Calculated properties

We ran HSE on I_{Te} in hexagonal Nb3AsTe3 (space group P63/m, no. 176) (1-in-18 replacement) and found that its substitution energy is 0.56 eV.

When S_{O} in hexagonal Ca4OCl6 (space group P63mc, no. 186) (1-in-4 replacement) is calculated with SevenNet-0 (machine-learned potential), the substitution energy is 2.87 eV.

We ran HSE on Cu_{Zn} (6-fold site) in orthorhombic NiZn2O4 (space group Imma, no. 74) (1-in-8 replacement) (remark: doubtful: the run may have ended in a false, metastable or unconverged electronic or spin state) and found that its substitution energy is 2.22 eV.

When La_{Sr} in monoclinic SrPdIn4 (space group P21/m, no. 11) (1-in-4 replacement) is calculated with r2SCAN+SOC (remark: doubtful: it includes the strain energy of another functional's geometry), the substitution energy is -0.59 eV.

When Bi_{Sn} in tetragonal CdGa2SnAs4 (space group I-42m, no. 121) (1-in-5 replacement) is calculated with GGA-PBEsol (remark: doubtful), the substitution energy is 1.12 eV.

We ran HSE on substitutional vanadium in hcp Ru (1-in-36 replacement) and found that its substitution energy is -0.79 eV.

We ran WC on Al substituting for Y in YAuO2 (space group P63/mmc) (1 in 8) and found that its substitution energy is 2.74 eV.

We ran AM05 on As substituting for Se (site 2 of 3) in La3CuSiSe7 (space group P63) (1 in 14) (remark: doubtful: it includes the strain energy of another functional's geometry) and found that its substitution energy is 2.19 eV.

When Cs_{Rb} in tetragonal Rb2TeO2F4 (space group I4/m, no. 87) (1-in-8 replacement) is calculated with AM05 (remark: doubtful: it includes the strain energy of another functional's geometry), the substitution energy is -0.03 eV.

We ran GGA-PBEsol on As_{Cr} in B1 CrN (1-in-16 replacement) (remark: not the ground state) and found that its substitution energy is 3.01 eV.

We ran r2SCAN+rVV10 on Mn_{In} in tetragonal InBi (space group P4/nmm, no. 129) (1-in-16 replacement) (remark: doubtful) and found that its substitution energy is 0.79 eV.

When Bi_{W} in β-WP2 (1-in-12 replacement) is calculated with r2SCAN+SOC (remark: doubtful: it includes the strain energy of another functional's geometry), the substitution energy is 5.60 eV.

We ran r²SCAN on Cd substituting for Au in Pd2Au (space group I4/mmm) (1 in 9) and found that its substitution energy is -1.05 eV.

We ran HSE on Ta_{V} (site 1 of 3) in triclinic TiV3O8 (space group P1, no. 1) (1-in-9 replacement) (remark: doubtful: the cell isn't fully relaxed) and found that its substitution energy is -2.06 eV.

We ran HSE06+D3(BJ) on N_{S} (site 4 of 7) in trigonal NbW3S7Te (space group P3m1, no. 156) (1-in-21 replacement) and found that its substitution energy is 2.34 eV.

We ran GGA-PBEsol on Ir_{Co} in L12 TiCo3 (1-in-24 replacement) and found that its substitution energy is -0.55 eV.

When As_{O} in tetragonal CsK4CuO2Se (space group P4/mmm, no. 123) (1-in-8 replacement) is calculated with SCAN+rVV10 (remark: doubtful: it includes the strain energy of another functional's geometry), the substitution energy is 4.38 eV.

We ran HSE on As_{Te} (site 1 of 4) in triclinic Cd3STe2 (space group P1, no. 1) (1-in-8 replacement) (remark: doubtful: it includes the strain energy of another functional's geometry) and found that its substitution energy is 1.80 eV.

When Se_{P} (5-fold site) in orthorhombic Ca2Ni4ZnP3 (space group C222, no. 21) (1-in-9 replacement) is calculated with PET-OMAD-S (machine-learned potential), the substitution energy is 0.14 eV.

We ran GGA-PBEsol on Cd_{Sb} in tetragonal Sc4BiSb2 (space group I-42d, no. 122) (1-in-8 replacement) and found that its substitution energy is 1.95 eV.

We ran r²SCAN on Sn_{Ti} in tetragonal Ti2Rh (space group I4/mmm, no. 139) (1-in-18 replacement) and found that its substitution energy is 0.29 eV.

We ran SevenNet-0 (machine-learned potential) on Se_{N} in hexagonal MoN2 (space group P-6m2, no. 187) (1-in-36 replacement) and found that its substitution energy is 3.29 eV.

We ran HSE on In substituting for Cu in Ca2CuO3 (space group Immm) (1 in 5) and found that its substitution energy is 0.32 eV.

When In_{Al} (site 3 of 4) in trigonal GaAlP2 (space group P3m1, no. 156) (1-in-16 replacement) is calculated with HSE (remark: doubtful: it includes the strain energy of another functional's geometry), the substitution energy is 0.98 eV.

When Si_{As} (site 1 of 2) in orthorhombic InGa5P3As3 (space group Pmm2, no. 25) (1-in-6 replacement) is calculated with HSE, the substitution energy is 1.95 eV.

We ran r²SCAN on Cd_{In} in tetragonal In2GaP2Sb (space group I-4m2, no. 119) (1-in-10 replacement) and found that its substitution energy is 0.46 eV.

When Hg_{Zn} (site 4 of 4) in monoclinic MgZn2O3 (space group Pm, no. 6) (1-in-16 replacement) is calculated with r2SCAN+SOC (remark: doubtful: it includes the strain energy of another functional's geometry), the substitution energy is 3.01 eV.

When Cd_{Hf} in hexagonal Hf2S (space group P63/mmc, no. 194) (1-in-16 replacement) is calculated with r²SCAN, the substitution energy is 1.30 eV.

We ran r2SCAN+SOC on Mg substituting for Zn (8-fold site) in Ru9Zn7Sb8 (space group Fm-3m) (1 in 7) and found that its substitution energy is 0.56 eV.

When Ca_{Ba} (12-fold site) in tI32-BaGe3 (1-in-8 replacement) is calculated with vdW-DF2 (remark: doubtful: it includes the strain energy of another functional's geometry), the substitution energy is -0.29 eV.

When Co_{Pt} in triclinic Sr5PtAg2 (space group P-1, no. 2) (1-in-4 replacement) is calculated with r2SCAN+rVV10, the substitution energy is 3.85 eV.

When Ni_{Fe} in hexagonal NbFeB4 (space group P6/mmm, no. 191) (1-in-4 replacement) is calculated with DFT-LDA (remark: doubtful: it includes the strain energy of another functional's geometry), the substitution energy is 0.59 eV.